DFT results

Calculations on a (010)-oriented Mg₂GeSiO₆ surface (P2₁/c, #14) (10.1 Å film) with r2SCAN+rVV10 yield an electron affinity of 3.27 eV.